Computed values

crystal & space group & case & theory & remark & result \\
\hline
gallium zinc oxide (amorphous, 5 Ga per 1 Zn) & - & Ga atom (neighbours O at 1.83, 1.83, 1.85 and 1.86 Å; nearest metal Ga at 3.01 Å; 4.53 Å from the defect) at an O vacancy holding one H (charge 0; as H on metal; the missing O was bonded to 3 Ga; nearest metals Ga at 1.6 Å, Ga at 1.7 Å, Ga at 2.3 Å, Ga at 3.3 Å and Ga at 3.4 Å) & DFT-r2SCAN & not checked against measurements; a learned potential made the glass; this method's Ga and In couplings were 30 to 70% too small in two measured radicals; the isotropic part lacks core polarization; this form is never the stable one in HSE06 & isotropic component of the ⁶⁹Ga hyperfine coupling tensor 39.4 MHz; ⁶⁹Ga hyperfine tensor principal component with the smallest absolute value 37.9 MHz; ⁶⁹Ga hyperfine principal value (intermediate in magnitude) 38.1 MHz; gallium-69 principal hyperfine parameter A of largest magnitude 42.1 MHz \\
NbAs (niobium arsenide) & I4$_1$md & substrate-free layer, 2.95 nm thick, parallel to the (001) plane, asymmetric slab of 20 atomic layers, ordered F adlayer (8.3 atoms/nm²) on the Nb-terminated top surface, 300 K, transport along the higher-conductivity in-plane <100> direction & PBEsol on rescaled r2SCAN geometries & not checked against measurements & width-normalized ballistic conductance at ΔE$_F$ = -0.2 eV 14.2 G₀/nm; width-normalized ballistic conductance at ΔE$_F$ = -0.1 eV 12.3 G₀/nm; width-normalized ballistic conductance at ΔE$_F$ = +0.1 eV 6.25 G₀/nm; width-normalized ballistic conductance at ΔE$_F$ = +0.2 eV 6.25 G₀/nm \\
gaseous TiCl3(Me-amd) & - & name: trichloro(N,N'-dimethylacetamidinato)titanium & binary-encounter-Bethe (BEB) theory on G0W0 levels//ωB97X-D3(BJ) & not checked against measurements & electron-impact TICS at 10 eV 0.121 Å²; electron-impact TICS at 12 eV 0.949 Å²; electron-impact TICS at 15 eV 4.46 Å²; electron-impact TICS at 20 eV 11.1 Å²; electron-impact TICS at 30 eV 20.3 Å²; electron-impact TICS at 50 eV 27.7 Å² \\
SiHMe3 adsorbed on hydroxylated wurtzite ZnO(10-10), with 3.0 terminal OH, 3.0 bridging OH and 3.0 H2O per nm² & - & undissociated, 0.75 molecules/nm² & r2SCAN+rVV10 & - & shortest non-bonded adsorbate H to surface Zn distance 2.82 Å \\
the reaction Si2Cl6* → 2 SiCl3* on Si-terminated NiSi2(111) precovered with 7.8 Cl per nm² & - & 1.15 nm² cell & RPBE//rev-vdW-DF2 & only an estimate, as no saddle converged; the clean surface's value is doubtful; it binds differently on the clean surface & transition-state energy relative to that on the clean surface, both referenced to the gas phase 0.96 eV \\
excess Hf atom in non-crystalline Si$_3$N$_4$ & - & Fermi level at the middle of the band gap & HSE06 on r2SCAN geometries & not checked against measurements; a learned potential made the glass; no lower charge was tried; the guest binds to a flaw of the glass in some cells & stable charge state q 0.00 e \\
zinc-blende ZnS & - & defect pair of an Al-for-Zn substitution and interstitial H, charge 0, C3v symmetry, local vibrational mode: the 4th highest of 5, in a phonon gap & DFT-r2SCAN & its lab check passed, but had no case like this & isotopic shift of the harmonic frequency on replacing ³²S with ³⁴S at one site 2.58 Å from the Al atom of the defect -1.8 cm-1 \\
bare Al(111) & - & ordered monolayer of the carboxylic acid C13H26O2 (R-COOH → RCOO* + ½ H2, R = dodecyl), 4.15 molecules per nm², 2 per cell & optB88-vdW on rev-vdW-DF2 geometries & not checked against measurements; a thicker slab binds a little more weakly & reaction energy per molecule relative to the uncoated surface and gas-phase molecules (negative = favorable) -3.26 eV \\
θ-alumina & C2/m & defect pair of a Mg-for-Al substitution and a missing O atom, minimum-energy configuration at every charge state & DFT-HSE06 & not checked against measurements & min eig(P$_{ij}$), elastic dipole tensor, q = -1, E$_F$ − E$_{VBM}$ = 0 (positive for expansion) 1.2 eV; P$_2$ (principal elastic dipole components ordered P$_1$ ≤ P$_2$ ≤ P$_3$, positive = expansive), q = -1, E$_F$ = E$_{VBM}$ 4.1 eV; elastic dipole tensor, max. principal value (q = -1, E$_F$ at VBM, > 0 for expansion) 4.4 eV \\
orthorhombic Hf0.5Zr0.5O2 between TiN(111) electrodes with 5.6 more O per nm² & - & O atom (bonded to 2 Hf at 2.04 to 2.09 Å and 2 Zr at 2.21 to 2.48 Å; 2.5 Å from the defect's centre; 4.0 Å into the orthorhombic Hf0.5Zr0.5O2 from the electrode's outer plane that the polarization points towards) at an O vacancy (3.9 Å into the orthorhombic Hf0.5Zr0.5O2 from the electrode's outer plane that the polarization points towards) in a stack & DFT-r2SCAN & one small model of the interface; the oxide has a head-to-head domain wall & O Bader charge (ground state) -1.36 e \\
a-Si$_2$N$_2$O with surface densities of 1.7 NH$_2$, 3.4 OH and 3.4 NH per nm² & - & recoil ejection of NH from the surface, T = 0 K, supercell area 1.18 nm², outward normal recoil of the whole NH species, with its N atom 1.94 Å deeper than the topmost atom and 2 N–Si bonds to the surface & r2SCAN molecular dynamics & not checked against measurements; a learned potential made the glass; the threshold for a recoil of one of its atoms alone could be quite different & threshold energy for recoil ejection 10.4 eV; threshold recoil energy normalized to the frozen-atom removal energy 1.40 \\
indium zinc oxide (amorphous, 1 In per 3 Zn) & - & mean spectrum of 56 random O atoms, defect-free, 1 eV broadening, energy axis calibrated against the measured ZnO peak & r2SCAN with half a core hole & not checked against measurements; a learned potential made the glass & O K-edge XANES peak cross-section (only peak) 0.96 Mb \\